PBEsol gives the (001) surface of LiBeN (P21/c) (11.8 Å film) a CBM depth below vacuum of 3.54 eV.